DFT results

compound  system  functional  remark  arsenic-75 quadrupolar coupling constant C$_Q$ [MHz]  spin density integrated over the atom's Voronoi cell [electrons]
ZB gallium arsenide  (H$_{\mathrm{i}}$–Sn$_{\mathrm{Ga}}$) defect complex, charge +1, spin 1/2, about C3v symmetry, nucleus: As with 4 Ga at 2.45 Å, 6.22 Å from the atom with the most spin, mean of 3 alike  DD-PBE0 on HSE06 geometries  this charge is never the stable one  7.44  0.020